Computed values

A Ga atom (bonded to 4 O; 2.64 Å from the defect) at an O vacancy holding two H (charge 0; as two H on metals; the missing O was bonded to 3 In and 1 Ga; nearest metals Ga at 1.9 Å, In at 2.2 Å, In at 2.3 Å, In at 2.5 Å and In at 3.4 Å) in indium gallium oxide (amorphous, 2 In per 1 Ga) was studied in r2SCAN meta-GGA (remark: such values missed their lab check; a learned potential made the glass; the sign means little, as η is near 1), where its quadrupole coupling C_Q of ⁷¹Ga equals 17.4 MHz and its field-gradient asymmetry η equals 1.
Within DFT (PBEsol), Ca-doped polar orthorhombic HfO2 (Pca2₁) with Ca on 3.12% of cation sites and charge-compensating vacancies on 1.56% of O sites ((111)-oriented film at -2% epitaxial strain, biaxial, one Hf31CaO63 special quasirandom structure, uniform switching in which polar layers become spacers and vice versa) (remark: the same calculation in r2SCAN+rVV10 missed its lab check; real films switch at far lower fields) is found to have an intrinsic coercive field from the path's steepest slope (forward) of 12.2 MV/cm and an intrinsic coercive field from the path's steepest slope (backward) of 8.9 MV/cm.
Cl_S in freestanding 1L MoS2 (2H phase, biaxial strain ε = +2%) was studied in HSE06 hybrid DFT (remark: such sites, shapes and spins missed their lab check), where its net spin moment (charge -1) equals 2 μB, its distance from the Cl atom to its nearest neighbour, Mo (charge -1) equals 2.56 Å and its Bader charge of the Cl atom (charge -1) equals -0.57 e.
Within transition-state theory on PBEsol with r2SCAN+rVV10's prefactor, a single Al adatom at a B step (with a triangular microfacet), with In in every second site of its edge, of Al(111) (remark: the same calculation in r2SCAN+rVV10 missed its lab check on barriers; the adatom is metastable, as it's lower once it enters or rearranges the surface; the added element's arrangement is assumed; the prefactor is assumed, and may be tenfold off) is found to have a rate per path of descending the step by exchange (25 °C) of 4.9e+10 s⁻¹ and a rate per path of descending the step by exchange (100 °C) of 1.1e+11 s⁻¹.
Tricarbonyl(1,3-cyclohexadiene)ruthenium adsorbed on a full inhibitor layer of acetylacetone (enol) (bound by Hacac → C5H7O2* + ½ H2; 2.5 per nm²), less one molecule per cell, on bare Ru(0001) surface (simulation cell cross-section 1.57 nm²) was studied in transition-state theory on rev-vdW-DF2//r2SCAN+rVV10 (remark: not checked against measurements; with estimated vibrations), where its Arrhenius activation energy of molecular desorption (250 °C) equals 2.63 eV, its log10 of the rate constant of molecular desorption in s⁻¹ (150 °C) equals -10.5, its log10 of the rate constant of molecular desorption in s⁻¹ (250 °C) equals -4.5 and its log10 of the rate constant of molecular desorption in s⁻¹ (350 °C) equals -0.4.
Within HSE06-D3(BJ)//r2SCAN+rVV10, the etch step CH3Cl(g) → CH3 (on 1 O) + Cl (on 1 W) (CH3Cl breaking its C-Cl bond) on WO3(001) (monoclinic phase, bare surface) (1.08 nm^2 surface supercell) (remark: not checked against measurements) is found to have an activation barrier (from the adsorbed state) of 2.14 eV, a transition-state energy (relative to the separated reactants) of 1.46 eV, a reverse barrier of 1.53 eV and an overall barrier (largest rise from any state to a later one) of 2.14 eV.
The removal of one surface atom as InCl(g) on Cl-adsorbed InP(110) (θ = 5.4 Cl/nm², initially adsorbate-free surface) (1.47 nm^2 surface supercell) was studied in rev-vdW-DF2//r2SCAN+rVV10 (remark: not checked against measurements; a rebuilt layer, which a real surface needn't reach; an upper bound), where its removal energy (at the easiest site found, with any ligands taken from the surface) equals 2.14 eV.
Within r2SCAN+rVV10//rev-vdW-DF2, the reaction Mo(CH2CHCH2)Cp(CO)2* → Mo(CH2CHCH2)(CO)2* + (Cp)* on Mo(110) precovered with 4.6 H per nm² (cell cross-section 1.75 nm^2) (remark: the same calculation in rev-vdW-DF2 missed its lab check on clean surfaces' barriers; a bond is so stretched that an adsorbate may be little more than its pieces; an adsorbed state may be short-lived; DFT didn't follow the whole path) is found to have an activation barrier from the adsorbed reactant of 2.01 eV.
MoI adspecies on the Si termination of Mo5Si3(110) was studied in RPBE//rev-vdW-DF2 (remark: the same calculation in rev-vdW-DF2 missed its lab check), where its formation energy (against Mo(s), HI(g) and H2(g)) equals -0.57 eV.
Within HSE06 hybrid DFT, F_O in a-InGaZnO4 (cooling rate 270 K/ps) (threefold O site in the pristine host, with Zn at 1.93 Å and In at 2.06 and 2.13 Å) (remark: a learned potential made the glass; not checked against measurements; one site in one model) is found to have a reaction energy of filling the O vacancy (negative if favourable) (from ½F2, charge 0 when empty and +1 when filled, Fermi level at the conduction band minimum) of -4.76 eV and a reaction energy of filling the O vacancy (negative if favourable) (from ½F2, charge +2 when empty and +1 when filled, Fermi level at the conduction band minimum) of -4.56 eV.
The initial uptake of Hf(NO3)4 with no inhibitor on pair of bare Co(0001) and, as its reference, amorphous SiO2 with 4.1 OH/nm² (10 Pa precursor partial pressure) was studied in transition-state theory on optB88-vdW//r2SCAN+rVV10 (no better than guessing on published processes) (remark: r2SCAN+rVV10 missed its lab check on sticking probabilities; first steps on ideal surfaces, not a film's selectivity; one patch of a glass that a learned potential made; the limits are for a further step that takes 1 s or no time; the slab has a lower form; this approach missed its lab check on selectivity; uptake on Co(0001) may be too high), where its lower limit of log10 of the uptake rate on Co(0001) over that on SiO2 (150 °C) equals 0.0 and its upper limit of log10 of the uptake rate on Co(0001) over that on SiO2 (150 °C) equals 1.5.
Within detailed balance with unit sticking on optB88-vdW//rev-vdW-DF2, Al(EtCp)I2 adsorbed on Al/Co-terminated CoAl(110) (remark: the same calculation in rev-vdW-DF2 missed its lab check on binding energies; a bond is so stretched that an adsorbate may be little more than its pieces; some starts fell apart, so it may be short-lived) is found to have a log10 of the desorption rate constant in s⁻¹ (200 °C) of -21.3, a log10 of the desorption rate constant in s⁻¹ (300 °C) of -14.2 and a log10 of the desorption rate constant in s⁻¹ (400 °C) of -9.2.